DFT results

- monoclinic InGaZnO₄ (P2/m), N_O–V_O complex, row-ordered Ga/Zn, charge state -1, C1 symmetry: PBEsol at r2SCAN's lattice mean distance from N to 2 Ga neighbours (for the defect's N) 1.883 Å